When a substitutional As atom (As<sub>Ge</sub>) (site 2 of 2) in 4H-germanium (1 in 32) is calculated with DFT-PBE (remark: doubtful), the substitution energy is 0.24 eV.
When the (100) surface plane of α-zirconium monosilicide (6.9 Å film) is calculated with DFT-PBEsol, the workfunction is 2.76 eV.
When the (110) surface plane of tetragonal tin disulfide [I-42d] (9.7 Å film) is calculated with DFT-r2SCAN, the mean NN distance is 2.352 Å, the z<sub>max</sub> − z<sub>min</sub> of the slab's atomic positions is 9.950 Å and the closest atom–atom distance is 2.208 Å.
We ran SCAN on the (001) surface plane of rocksalt thallium iodide (10.7 Å film) (remark: doubtful: it includes the strain energy of another functional's geometry) and found that its surface energy per unit area is 0.10 J/m².
Experimentally, bulk MgSiN2 (Pna21) has a band gap of 5.6 eV (X-ray emission and absorption). We ran DFT-PBEsol on the (100) surface of orthorhombic MgSiN2 [Pna21] (5.3 Å film) and found that its calculated energy band gap is 2.39 eV.
We ran HSE03 on a thin (11-20)-oriented layer of ordered In<sub>0.5</sub>Al<sub>0.5</sub>P (about 8 Å thick ({110} on the underlying cubic axes), with As for the outermost P) and found that its calculated lowest direct bandgap is 2.235 eV.
We ran DFT (LDA) on monoclinic SnHfSiO<sub>6</sub> [P2] (remark: doubtful: it includes the strain energy of another functional's geometry) and found that its formation enthalpy is -2.64 eV per atom.
We ran DFT-PBEsol on the (10-10) surface plane of rhombohedral CoNi [R-3m] (4.9 Å film) and found that its workfunction is 4.76 eV.